Computed values

* TiFe2Al (P4/mmm), -1.5% biaxial strain in the (100) plane: EAM (force field) V/N 13.8 Å³ per atom